Simulation summary

initially bare monoclinic HfO2(-111), after replacing 3.1 O per nm² by 2 Cl each, 1.31 nm² cell by r²SCAN+rVV10 (remark: from a provisional projection) -> mean ICOHP of the intact Hf–O back bonds before modification, for surface Hf bonded to 1 Cl of the added atoms -4.43 eV, back-bond strength as mean ICOHP after modification, intact Hf–O bonds of surface Hf bonded to 1 added Cl -4.53 eV
gas-phase dissociative electron attachment e⁻ + RuCpCl(CO) → RuCp(CO)⁻ + Cl by r²SCAN-D4//ωB97X-D3(BJ) (remark: not checked against measurements) -> minimum energy thermochemically required for the reaction at 0 K 2.80 eV